DFT results

Task: estimate the r2SCAN+U result for Rb2LiPuI5 (space group Cmc21, orthorhombic).
Answer: average Bader charge of Rb 0.84 e, average Bader charge of Li 0.90 e, average Bader charge of Pu 1.42 e and average Bader charge of I -0.80 e

Task: estimate the r²SCAN result for BaLaSi (space group Pnma).
Answer: average Bader charge of Ba 0.97 e, average Bader charge of La 1.10 e and average Bader charge of Si -2.07 e

Task: estimate the r²SCAN result for Sr2MgCu3Ga4 (space group P-4m2).
Answer: average Bader charge of Sr 1.35 e, average Bader charge of Mg 1.44 e, average Bader charge of Cu -0.61 e and average Bader charge of Ga -0.58 e

Q: What does r²SCAN give for Ba5Ge3F (space group I4/mcm, tetragonal)?
A: The average Bader charge of Ba is 1.19 e, the average Bader charge of Ge is -1.70 e and the average Bader charge of F is -0.89 e.

Q: What does r2SCAN+rVV10 give for C18H12MnNO7 (space group P-1, triclinic)?
A: The average Bader charge of N is -1.30 e, the average Bader charge of H is 0.08 e, the average Bader charge of Mn is 1.15 e, the average Bader charge of C is 0.42 e and the average Bader charge of O is -1.20 e.

Task: estimate the r²SCAN result for Nb3RuIr2 (space group Cmmm, orthorhombic).
Answer: average Bader charge of Nb 1.19 e, average Bader charge of Ru -0.81 e and average Bader charge of Ir -1.38 e

Q: What does r²SCAN give for NaRh6Si4 (space group P-6m2, hexagonal)?
A: The average Bader charge of Na is 0.82 e, the average Bader charge of Rh is -0.68 e and the average Bader charge of Si is 0.81 e.

Q: What does r²SCAN give for NbNi6Ga (space group P4/mmm)?
A: The average Bader charge of Nb is 1.29 e, the average Bader charge of Ni is -0.29 e and the average Bader charge of Ga is 0.43 e.

Q: What does r²SCAN give for Y6Mg9Co2 (space group Pnnm, orthorhombic)?
A: The average Bader charge of Y is 1.28 e and the average Bader charge of Co is -2.42 e.

Q: What does r²SCAN give for FrGa3 (space group I-4m2)?
A: The average Bader charge of Fr is 0.67 e and the average Bader charge of Ga is -0.22 e.

Q: What does r²SCAN give for YB3O6 (space group Pca21, orthorhombic)?
A: The average Bader charge of Y is 2.33 e, the average Bader charge of B is 2.44 e and the average Bader charge of O is -1.61 e.

Q: What does r²SCAN give for Sr3Ag4Sn4 (space group Immm)?
A: The average Bader charge of Sr is 1.42 e, the average Bader charge of Ag is -0.64 e and the average Bader charge of Sn is -0.42 e.

Q: What does r2SCAN+rVV10 give for C12H10CoKN10 (space group C2/c, monoclinic)?
A: The average Bader charge of K is 0.89 e, the average Bader charge of Co is 1.01 e, the average Bader charge of C is 0.76 e, the average Bader charge of N is -1.41 e and the average Bader charge of H is 0.31 e.

Task: estimate the r²SCAN result for PuSe2 (space group P4/nmm, tetragonal).
Answer: average Bader charge of Pu 1.72 e and average Bader charge of Se -0.86 e

Q: What does r²SCAN give for SrHg2In2 (space group I4/mmm, tetragonal)?
A: The average Bader charge of Sr is 1.45 e, the average Bader charge of Hg is -0.83 e and the average Bader charge of In is 0.11 e.

Task: estimate the r²SCAN result for LaCoN3 (space group P-1).
Answer: average Bader charge of La 1.92 e, average Bader charge of Co 0.64 e and average Bader charge of N -0.86 e

Q: What does r²SCAN give for PdSn2 (space group I41/acd, tetragonal)?
A: The average Bader charge of Pd is -0.71 e and the average Bader charge of Sn is 0.35 e.

Q: What does r²SCAN give for ordered CaMg0.5Zn1.5 (space group P63/mmc, hexagonal)?
A: The average Bader charge of Ca is 1.28 e, the average Bader charge of Mg is 1.12 e and the average Bader charge of Zn is -1.23 e.

Task: estimate the r²SCAN result for YAu4In (space group P4/mmm, tetragonal).
Answer: average Bader charge of Y 1.83 e, average Bader charge of Au -0.67 e and average Bader charge of In 0.85 e

Task: estimate the r²SCAN result for LaRh4Cu (space group P-6m2, hexagonal).
Answer: average Bader charge of La 1.62 e, average Bader charge of Rh -0.40 e and average Bader charge of Cu -0.01 e

Q: What does r²SCAN give for Sr6MgTe8O22 (space group P1, triclinic)?
A: The average Bader charge of Sr is 1.67 e, the average Bader charge of Mg is 1.73 e, the average Bader charge of Te is 2.12 e and the average Bader charge of O is -1.30 e.

Task: estimate the r²SCAN result for Ca3MoN4 (space group Pnma, orthorhombic).
Answer: average Bader charge of Ca 1.47 e, average Bader charge of Mo 2.12 e and average Bader charge of N -1.63 e

Q: What does r²SCAN give for Cs3Ga4Al5 (space group I-4m2)?
A: The average Bader charge of Cs is 0.66 e, the average Bader charge of Ga is -1.03 e and the average Bader charge of Al is 0.43 e.

Q: What does r²SCAN give for CoNi (space group Cm, monoclinic)?
A: The average Bader charge of Co is 0.12 e and the average Bader charge of Ni is -0.12 e.

Q: What does r2SCAN+U+rVV10 give for RbCuMoCl6 (space group C2, monoclinic)?
A: The average Bader charge of Rb is 0.89 e, the average Bader charge of Cu is 1.03 e, the average Bader charge of Mo is 1.77 e and the average Bader charge of Cl is -0.61 e.

Q: What does r²SCAN give for La3ScMg2 (space group P4/mmm, tetragonal)?
A: The average Bader charge of La is 0.54 e, the average Bader charge of Sc is -0.51 e and the average Bader charge of Mg is -0.55 e.

Q: What does r2SCAN+rVV10 give for Er(IO3)3·2H2O (space group P-1)?
A: The average Bader charge of Er is 2.31 e, the average Bader charge of H is 0.64 e, the average Bader charge of I is 2.71 e and the average Bader charge of O is -1.18 e.

Task: estimate the r²SCAN result for Y3CrAl3Sn2 (space group P-62m, hexagonal).
Answer: average Bader charge of Y 1.54 e, average Bader charge of Cr -0.75 e, average Bader charge of Al 0.06 e and average Bader charge of Sn -2.02 e

Q: What does r²SCAN give for BiPd3O6 (space group Cmmm)?
A: The average Bader charge of Bi is 1.95 e, the average Bader charge of Pd is 1.23 e and the average Bader charge of O is -0.94 e.

Task: estimate the r²SCAN result for LaFeAl11 (space group C2/m, monoclinic).
Answer: average Bader charge of La 1.27 e, average Bader charge of Fe -2.01 e and average Bader charge of Al 0.07 e

Task: estimate the r²SCAN result for Sr2Rh4GeBi3 (space group P-4m2).
Answer: average Bader charge of Sr 1.42 e, average Bader charge of Rh -0.72 e, average Bader charge of Ge -0.06 e and average Bader charge of Bi 0.04 e

Task: estimate the r2SCAN+U result for Ba8V7O22 (space group C2/m, monoclinic).
Answer: average Bader charge of Ba 1.61 e, average Bader charge of V 2.07 e and average Bader charge of O -1.25 e